How well do first-principles methods describe PbTiO3 (P4mm)?

Electronic dielectric constant
- calculated, LDA: 7.615
- calculated, PBE: 7.398
- experiment: 7 (300 K)
- experiment: 6.25

C33
- calculated, PBEsol: 54.92 GPa
- experiment: 105 GPa (single crystal, Brillouin scattering)
- experiment: 66 GPa (tetragonal)
- experiment: 60 GPa (single crystal, Brillouin scattering)